Computed values

At the r2SCAN+rVV10//rev-vdW-DF2 level, adsorbed AlCl on Mo(110) (remark: the same calculation in rev-vdW-DF2 missed its lab check on binding energies; some starts fell apart, so it may be short-lived) shows a harmonic ΔG_ads at 200 °C, 10 Pa of -2.04 eV, a harmonic ΔG_ads at 300 °C, 10 Pa of -1.81 eV and a harmonic ΔG_ads at 400 °C, 10 Pa of -1.58 eV.

According to optB88-vdW//rev-vdW-DF2, adsorbed MoI₃ on Si-terminated tetragonal MoSi₂(112) (remark: the same calculation in rev-vdW-DF2 missed its lab check on binding energies) has a harmonic ΔG_ads at 200 °C, 10 Pa of -3.88 eV, a harmonic ΔG_ads at 300 °C, 10 Pa of -3.58 eV and a harmonic ΔG_ads at 400 °C, 10 Pa of -3.28 eV.